Formula & Space group & System & Theory & Isotropic ¹¹B hyperfine coupling constant [MHz] & ¹¹B anisotropic hyperfine constant b (A∥ = a + 2b) [MHz] & Nuclear quadrupole coupling constant of ¹¹B [MHz] & Voronoi spin population of the atom [electrons] \\
\hline
h-boron nitride & P6$_3$/mmc & pair made of C on the N site and C on the N site, at the measured lattice, charge +1, spin 1/2, about C2v symmetry, nucleus: B with 3 N at 1.43 to 1.46 Å, 2.92 Å from the atom with the most spin, mean of 2 alike & PBEsol on HSE06 geometries & -2.93 & -0.53 & 3.51 & 0.007 \\